potarite (PdHg) (space group No. 123) by linear response in r2SCAN → r2SCAN electron-phonon coupling strength 0.16
orthorhombic Bi2Se3 (space group Pnma), temperature: 300, bands: hse06, carriers: electrons, doping: 19 by derived from HSE06 and from r2SCAN's bands fitted to HSE06's (with spin-orbit coupling) → computed fundamental gap including spin–orbit effects 1.00 eV [measured: Bi2Se3 (tetradymite, R-3m): band gap 0.27 eV (298 K)]
Na5Sb2 (space group No. 166) by r2SCAN → density 2.92 g/cm^3, E_compound − E_competing phases 69 meV per atom, atomization energy per atom 1.99 eV atom⁻¹, density of states at the Fermi energy 0.72 per eV per atom
dicesium trisulfide (Cs2S3) (space group No. 36) by r2SCAN+rVV10 → density 3.60 g/cm^3, E_compound − E_competing phases -38 meV per atom, atomization energy per atom 3.18 eV atom⁻¹ [measured: density 3.47 g/cm³]
TaNb6Bi (space group Pm-3) by r2SCAN → density 10.44 g/cm^3, E_compound − E_competing phases -15 meV per atom, atomization energy per atom 6.15 eV atom⁻¹, density of states at the Fermi energy 0.48 per eV per atom
BaAg2CuTe3 (space group C2/m) by PBEsol → spin polarization P of the electric current (P < 0 for minority spin) 0.0 %
Ba2CaLaSb3 (space group No. 9) by r2SCAN+rVV10 → average volume per atom 36.1 Å3/atom
CsAgZrSe3 (space group No. 63) by r2SCAN+rVV10 → average volume per atom 27.7 Å3/atom
PaTc2 (space group No. 141) by PET-OMat, Reuss's bound at 300 K (on a structure that the potential relaxed and DFT didn't) → Reuss bulk modulus at 300 K from a machine-learning interatomic potential 187 GPa
LiMgPt2 (space group No. 44) by r2SCAN → density 11.86 g/cm^3, density of states at the Fermi energy 0.408 per eV per atom
PbHfO3 (space group R3m) by r2SCAN → density 10.09 g/cm^3, E_compound − E_competing phases 14 meV per atom
Li2NiGa (space group No. 216) by PBEsol → ρ(300 K) 7.9 μΩ-cm